Computed values

HfO2 [Pca21], La on Hf's site next to Sr on Hf's site by HSE06 hybrid DFT => metastable charge-state transition level (2-/-) referenced to the VBM 1.51 eV, metastable charge-state transition level (2-/-) under the CBM 4.58 eV
monoclinic zirconium oxide [P21/c, No. 14], Mg_{Zr}–La_{Zr} pair by r2SCAN meta-GGA (remark: the host may rearrange around La_Zr–Mg_Zr(-1)) => metastable charge-state transition level (2-/-) referenced to the VBM 1.07 eV